Calculated properties

formula  symmetry  system  functional  result
Ac2S2Te  P-3m1  -  rev-vdW-DF2  theoretical minimum direct energy gap 2.499 eV
InGaTe2  I4/mcm  (101) surface, 5.2 Å film  HSE06 hybrid DFT  theoretical minimum direct energy gap 0.785 eV
orthorhombic YScInN3  Pmmn  -  DFT (PBEsol)  theoretical minimum direct energy gap 1.139 eV
half-Heusler ThRhSb  -  (110) slab, film 11.7 angstroms in thickness  r2SCAN meta-GGA  theoretical minimum direct energy gap 0.289 eV
orthorhombic TiSi2C3  Imm2  -  HSE06 hybrid DFT  theoretical minimum direct energy gap 1.879 eV
rhombohedral HgGaSbTe  R3m  (11-20) slab, film 4.4 angstroms in thickness  HSE06 hybrid DFT  theoretical minimum direct energy gap 2.176 eV
tetragonal Fr2SnI4  I4/mmm  -  HSE12s  theoretical minimum direct energy gap 1.331 eV; hole eff. mass (directional harmonic avg.) 0.149 m_e
monoclinic InGa2Te3  Cm  2D form, 1-layer-thick film  PBEsol+D3  theoretical minimum direct energy gap 1.506 eV